Crystal	Space group	Case	experimental value	Method	Remark	Result
Hf2SiGeO8	I-4m2	-	-	DFT (PBEsol)	-	optical absorption threshold at 10 per micron 5.638 eV; 589 nm reflectivity 12.43 %; refractive index n (λ = 589 nm) 2.089; optical constant k at λ = 589 nm 0.000; refractive index n (λ = 193 nm) 2.753; optical constant k at λ = 193 nm 1.092
BiLi₃O₄	I4̄3m	-	-	evGW@r²SCAN	-	optical absorption threshold at 10 per micron 4.282 eV; 589 nm reflectivity 10.25 %; refractive index n (λ = 589 nm) 1.942; optical constant k at λ = 589 nm 0.000; refractive index n (λ = 193 nm) 1.710; optical constant k at λ = 193 nm 0.766
BaO₆SbV	P312	-	-	DD-RSH-CAM	-	optical absorption threshold at 10 per micron 5.112 eV; 589 nm reflectivity 10.75 %; refractive index n (λ = 589 nm) 1.976; optical constant k at λ = 589 nm 0.000; refractive index n (λ = 193 nm) 1.672; optical constant k at λ = 193 nm 1.008
S	P1̄	under an applied pressure of 1 GPa	S (Fddd) at ambient pressure: refractive index 2.038 (native sulphur)	HSE06+D3(BJ)	-	optical absorption threshold at 10 per micron 3.467 eV; 589 nm reflectivity 19.32 %; refractive index n (λ = 589 nm) 2.569; optical constant k at λ = 589 nm 0.000; refractive index n (λ = 193 nm) 1.927; optical constant k at λ = 193 nm 1.245
chalcopyrite AgInSe₂	I4̄2d	under uniaxial strain of +0.8% in the [001] direction	unstrained AgInSe2 (chalcopyrite, I-42d): refractive index 2.62 (at 10600 nm)	hybrid DFT (HSE06)	-	optical absorption threshold at 10 per micron 2.550 eV; 589 nm reflectivity 21.61 %; refractive index n (λ = 589 nm) 2.701; optical constant k at λ = 589 nm 0.291; refractive index n (λ = 193 nm) 2.264; optical constant k at λ = 193 nm 1.518
Al₃BInP₅	R3m	-	-	DFT (r2SCAN)	-	optical absorption threshold at 10 per micron 3.211 eV; 589 nm reflectivity 27.93 %; refractive index n (λ = 589 nm) 3.240; optical constant k at λ = 589 nm 0.072; refractive index n (λ = 193 nm) 1.635; optical constant k at λ = 193 nm 2.891
Cu2ZnSiS4	Pmn21	+1.5% uniaxial strain along [001], other dimensions held	-	hybrid DFT (HSE06)	-	optical absorption threshold at 10 per micron 4.152 eV; 589 nm reflectivity 18.02 %; refractive index n (λ = 589 nm) 2.475; optical constant k at λ = 589 nm 0.000; refractive index n (λ = 193 nm) 2.616; optical constant k at λ = 193 nm 1.331
O₁₂Tl₆W	R3̄	-	-	hybrid DFT (HSE06)	-	optical absorption threshold at 10 per micron 2.965 eV; 589 nm reflectivity 21.54 %; refractive index n (λ = 589 nm) 2.726; optical constant k at λ = 589 nm 0.116; refractive index n (λ = 193 nm) 1.700; optical constant k at λ = 193 nm 1.344
Al₂S₂SeTeZn	P1	-	-	hybrid DFT (HSE06)	-	optical absorption threshold at 10 per micron 4.010 eV; 589 nm reflectivity 17.60 %; refractive index n (λ = 589 nm) 2.445; optical constant k at λ = 589 nm 0.000; refractive index n (λ = 193 nm) 2.756; optical constant k at λ = 193 nm 1.748
InKS₂	Pccn	lattice fixed to that of AgInS₂	-	DFT (r2SCAN)	doubtful: a control may not isolate what it is meant to, or may not be quite as described	optical absorption threshold at 10 per micron 3.521 eV; 589 nm reflectivity 18.49 %; refractive index n (λ = 589 nm) 2.509; optical constant k at λ = 589 nm 0.018; refractive index n (λ = 193 nm) 2.145; optical constant k at λ = 193 nm 1.597
Cu2MnGeS4	I-42m	-	-	DFT (r2SCAN)	-	optical absorption threshold at 10 per micron 1.983 eV; 589 nm reflectivity 29.33 %; refractive index n (λ = 589 nm) 3.248; optical constant k at λ = 589 nm 0.581; refractive index n (λ = 193 nm) 2.218; optical constant k at λ = 193 nm 1.568
N₉Sb	R3̄	-	-	GW (G₀W₀@HSE06)	-	optical absorption threshold at 10 per micron 5.991 eV; 589 nm reflectivity 11.01 %; refractive index n (λ = 589 nm) 1.993; optical constant k at λ = 589 nm 0.000; refractive index n (λ = 193 nm) 3.410; optical constant k at λ = 193 nm 0.529
HgO₇V₂Zn	C2	C2 ordered phase, 33% dissimilar pairs	-	hybrid DFT (HSE06)	-	optical absorption threshold at 10 per micron 3.632 eV; 589 nm reflectivity 14.77 %; refractive index n (λ = 589 nm) 2.248; optical constant k at λ = 589 nm 0.000; refractive index n (λ = 193 nm) 2.367; optical constant k at λ = 193 nm 1.133
CaF₆Si	R3̄	under uniaxial strain of +1% in the [0001] direction	-	PBE0	-	optical absorption threshold at 10 per micron 11.42 eV; 589 nm reflectivity 2.138 %; refractive index n (λ = 589 nm) 1.343; optical constant k at λ = 589 nm 0.000; refractive index n (λ = 193 nm) 1.382; optical constant k at λ = 193 nm 0.000
SSeSi	P2₁/c	under uniaxial strain of +1% in the [001] direction	-	rev-vdW-DF2	-	optical absorption threshold at 10 per micron 3.184 eV; 589 nm reflectivity 21.82 %; refractive index n (λ = 589 nm) 2.753; optical constant k at λ = 589 nm 0.000; refractive index n (λ = 193 nm) 2.434; optical constant k at λ = 193 nm 1.811
Cs₂F₆Mo	P3̄m1	-	-	DFT (r2SCAN)	-	optical absorption threshold at 10 per micron 5.154 eV; 589 nm reflectivity 5.646 %; refractive index n (λ = 589 nm) 1.623; optical constant k at λ = 589 nm 0.000; refractive index n (λ = 193 nm) 1.504
InSSbSe₂	P3m1	-	-	r²SCAN+D3(BJ)	-	optical absorption threshold at 10 per micron 1.762 eV; 589 nm reflectivity 48.04 %; refractive index n (λ = 589 nm) 4.628; optical constant k at λ = 589 nm 1.988; refractive index n (λ = 193 nm) 1.059; optical constant k at λ = 193 nm 1.637
GeO₄Zn₃	P1	-	-	hybrid DFT (HSE06)	-	optical absorption threshold at 10 per micron 3.621 eV; 589 nm reflectivity 11.91 %; refractive index n (λ = 589 nm) 2.054; optical constant k at λ = 589 nm 0.000; refractive index n (λ = 193 nm) 1.936; optical constant k at λ = 193 nm 0.952
AlBiO₃	C2/m	-	-	hybrid DFT (HSE06)	-	optical absorption threshold at 10 per micron 4.243 eV; 589 nm reflectivity 14.78 %; refractive index n (λ = 589 nm) 2.249; optical constant k at λ = 589 nm 0.000; refractive index n (λ = 193 nm) 2.605; optical constant k at λ = 193 nm 1.371
Ag₂CuPS₄	I4̄2m	-	-	DFT (PBEsol)	-	optical absorption threshold at 10 per micron 1.635 eV; 589 nm reflectivity 32.82 %; refractive index n (λ = 589 nm) 3.314; optical constant k at λ = 589 nm 1.059; refractive index n (λ = 193 nm) 2.148; optical constant k at λ = 193 nm 1.605
Li₂MoNaO₄	P4̄2c	-	-	DFT (r2SCAN)	-	optical absorption threshold at 10 per micron 4.806 eV; 589 nm reflectivity 11.03 %; refractive index n (λ = 589 nm) 1.987; optical constant k at λ = 589 nm 0.106; refractive index n (λ = 193 nm) 2.026; optical constant k at λ = 193 nm 0.864
Mg₂S₂SeTeZn₂	Pm	-	-	DFT (PBEsol)	-	optical absorption threshold at 10 per micron 3.307 eV; 589 nm reflectivity 22.42 %; refractive index n (λ = 589 nm) 2.794; optical constant k at λ = 589 nm 0.106; refractive index n (λ = 193 nm) 2.069; optical constant k at λ = 193 nm 1.925
K2SrPbSi2O7	P3	on the lattice of K2SrPbGe2O7	-	DFT (r2SCAN)	-	optical absorption threshold at 10 per micron 4.191 eV; 589 nm reflectivity 7.883 %; refractive index n (λ = 589 nm) 1.781; optical constant k at λ = 589 nm 0.000; refractive index n (λ = 193 nm) 1.675; optical constant k at λ = 193 nm 0.522
Br₆Ge₂Pb	C2/m	-	-	hybrid DFT (HSE06)	-	optical absorption threshold at 10 per micron 3.868 eV; 589 nm reflectivity 17.78 %; refractive index n (λ = 589 nm) 2.458; optical constant k at λ = 589 nm 0.000; refractive index n (λ = 193 nm) 1.895; optical constant k at λ = 193 nm 2.406
CuO₈SiZn₅	Immm	-	-	DFT (r2SCAN)	-	optical absorption threshold at 10 per micron 3.659 eV; 589 nm reflectivity 14.33 %; refractive index n (λ = 589 nm) 2.191; optical constant k at λ = 589 nm 0.217; refractive index n (λ = 193 nm) 2.124; optical constant k at λ = 193 nm 0.752
Ba₂GeO₆Ti	P4/mmm	-	-	HSE12s	-	optical absorption threshold at 10 per micron 4.741 eV; 589 nm reflectivity 13.96 %; refractive index n (λ = 589 nm) 2.193; optical constant k at λ = 589 nm 0.000; refractive index n (λ = 193 nm) 1.761; optical constant k at λ = 193 nm 0.762
Pb2SnTi3O9	Cmmm	-	-	DFT (r2SCAN)	-	optical absorption threshold at 10 per micron 3.027 eV; 589 nm reflectivity 25.78 %; refractive index n (λ = 589 nm) 3.063; optical constant k at λ = 589 nm 0.018; refractive index n (λ = 193 nm) 2.138; optical constant k at λ = 193 nm 2.022
Pd2PtHg2O8	C2/m	-	-	TASK	-	optical absorption threshold at 10 per micron 1.744 eV; 589 nm reflectivity 30.20 %; refractive index n (λ = 589 nm) 3.170; optical constant k at λ = 589 nm 0.882; refractive index n (λ = 193 nm) 1.122; optical constant k at λ = 193 nm 1.720
O₈PbSn₃	Pm	under biaxial strain of +1% in the (001) plane	-	SCAN+rVV10	-	optical absorption threshold at 10 per micron 2.532 eV; 589 nm reflectivity 18.47 %; refractive index n (λ = 589 nm) 2.465; optical constant k at λ = 589 nm 0.294; refractive index n (λ = 193 nm) 1.971; optical constant k at λ = 193 nm 0.654
BiHf₂KO₆	R3	-	-	DSH	-	optical absorption threshold at 10 per micron 6.237 eV; 589 nm reflectivity 11.46 %; refractive index n (λ = 589 nm) 2.024; optical constant k at λ = 589 nm 0.000; refractive index n (λ = 193 nm) 2.925; optical constant k at λ = 193 nm 0.445
Bi₂Ca₅O₂	P4/mmm	under biaxial strain of +2.4% in the (001) plane	-	evGW0@r²SCAN	-	optical absorption threshold at 10 per micron 2.771 eV; 589 nm reflectivity 22.75 %; refractive index n (λ = 589 nm) 2.824; optical constant k at λ = 589 nm 0.000; refractive index n (λ = 193 nm) 1.458; optical constant k at λ = 193 nm 2.289
SeO2	P42/mbc	-2.4% uniaxial strain along [100]	unstrained SeO2 (P42/mbc): refractive index 1.76 (at 589 nm)	rev-vdW-DF2	-	optical absorption threshold at 10 per micron 3.750 eV; 589 nm reflectivity 16.36 %; refractive index n (λ = 589 nm) 2.358; optical constant k at λ = 589 nm 0.000; refractive index n (λ = 193 nm) 1.511; optical constant k at λ = 193 nm 1.412